With DFT-PBE, we obtain for V5GeSi2 (I4/mcm) a net magnetic moment of 0.00 μB/atom.